At the Boltzmann equation in r2SCAN+U level, copper(II) orthovanadate in P2₁/c shows a share of the lattice thermal conductivity that is tunnelling between modes at 300 K by the Boltzmann equation in r2SCAN+U of 8.60 % and a mean width of the phonons, as a share of their frequency, at 300 K by the Boltzmann equation in r2SCAN+U of 2.03 %.
At the r2SCAN, of the electrons alone, at long wavelengths level, Ag₂CdSiSe₂S₂ in C2 shows a birefringence of 0.054 and a refractive index of 2.544.